DFT results

1. In3Bi3Te2Se4 in P1: HSE volume 32.4 Å³ per atom
2. tetragonal Zr₄PtGa₃ in P4/mmm: SevenNet-l3i5 (machine-learned potential) (remark: doubtful: it relaxed to a cell whose proportions differ from the given one's by over 8%) volume 18.9 Å³ per atom
3. monoclinic CoRuCu₁₆ in C2/m: MACE-MPA-0 (machine-learned potential) volume 12.1 Å³ per atom
4. monoclinic ordered Zn₀.₂₅Hg₀.₇₅Se in Cm: MACE-MPA-0 (machine-learned potential) volume 29.0 Å³ per atom
5. monoclinic Pb₂Sn₂TeSe₃ in Cm: rev-vdW-DF2 volume 29.3 Å³ per atom
6. orthorhombic HfNiSi₃ in Cmmm: r²SCAN volume 14.7 Å³ per atom
7. Rb2MgClBr3 in Immm: r²SCAN volume 32.6 Å³ per atom
8. rhombohedral RhCo₅Ni in R3m: r²SCAN volume 11.3 Å³ per atom
9. rhombohedral ordered Mg₀.₂Cd₀.₈S in R3m: r²SCAN volume 24.9 Å³ per atom
10. monoclinic Na₄GaI₅ in C2/m: HSE volume 34.8 Å³ per atom
11. tetragonal MgEr₂ in I4/mmm: GGA-PBEsol volume 28.8 Å³ per atom
12. hexagonal NaICl₂ in P6₃/mmc: PET-OMAD-S (machine-learned potential) volume 31.9 Å³ per atom